DFT results

Crystal & Space group & Case & Functional & Density of states within about 0.4 eV of the Fermi level [states/eV per atom] \\
\hline
PtRhScY & P4mm & neutral $\mathrm{V_{Rh}}$, 32 atoms per supercell & GGA-PBEsol & 0.545 \\
AgBa$_{2}$IrN & P4/mmm & $\mathrm{C_{N}}$, site fraction 1/6 & HSE & 0.340 \\